Calculated properties

VTiLa2NaKO8 (P4mm), He interstitial defect / r²SCAN / binding energy for single-He insertion -0.39 eV / relaxation volume of one He interstitial 6.4 Å³ / change in total magnetic moment of the cell on adding one He atom 0.00 Bohr magnetons
NaZr8TaC8Sb2 (P31m), interstitial He / r²SCAN / binding energy for single-He insertion -0.73 eV / relaxation volume of one He interstitial 3.1 Å³ / change in total magnetic moment of the cell on adding one He atom 0.00 Bohr magnetons